Sn incorporated on the Se sublattice in 3R-InSe (Wyckoff 3a site, 3-fold coordinated by In, mean neighbour distance 2.65 Å) was studied in DD-RSH-CAM, where its nearest-neighbor Sn-Se distance (charge state +2) equals 2.82 Å and its displacement of Sn from the lattice site in charge state +2 equals 2.63 Å.
Sn incorporated on the Mg sublattice in Zn7MgSe8 (F-43m) (alloy with ordered site occupancies) was studied in HSE06, where its nearest-neighbor Sn-Se distance (charge state +2) equals 2.54 Å, its displacement of Sn from the lattice site in charge state +2 equals 0.01 Å, its nearest-neighbor Sn-Se distance (charge state 0) equals 2.76 Å and its displacement of Sn from the lattice site in charge state 0 equals 0.66 Å.